Computed values

Within DD-PBE0 on HSE06 geometries, the W-Sc pair (W_Hf–Sc_Hf) in monoclinic HfO2 (charge 0, spin 1/2, about C1 symmetry, nucleus: O with 1 W at 1.92 Å and 2 Hf at 2.15 to 2.18 Å, 1.92 Å from the atom with the most spin) (remark: the sign means little, as η is near 1) is found to have a ¹⁷O CQ of -2.47 MHz.
Substitutional Y on the Zr site (Y_Zr) in O4 Si1 Zr1 (I41/amd, No. 141) (charge 0, spin 1/2, about C1 symmetry, nucleus: O with 1 Si at 1.66 Å and 2 Zr at 2.13 to 2.83 Å, with the most spin) was studied in r2SCAN on HSE06 geometries (remark: the defect's images may have set the spin's place), where its ¹⁷O CQ equals -7.72 MHz and its Voronoi atomic spin population ρ equals 0.481 electrons.
Within PBEsol on HSE06 geometries, the Ga-F pair (Ga_Zr–F_O) in monoclinic ZrO2 (charge -1, spin 1/2, on the O site with 3 Zr at a mean 2.09 Å, about C1 symmetry, nucleus: O with 3 Zr at 2.10 to 2.20 Å and 1 Ga at 2.27 Å, 2.27 Å from the atom with the most spin) (remark: this charge is never the stable one; the sign means little, as η is near 1) is found to have a ¹⁷O CQ of 0.82 MHz.
Within r2SCAN on HSE06 geometries, the Ga-Cl pair (Ga_Al–Cl_O) in alpha-Al2O3 (charge +2, spin 1/2, about C1 symmetry, nucleus: O with 4 Al at 1.90 to 2.10 Å, 2.34 Å from the atom with the most spin) is found to have a ¹⁷O CQ of -3.69 MHz and a Voronoi atomic spin population ρ of 0.313 electrons.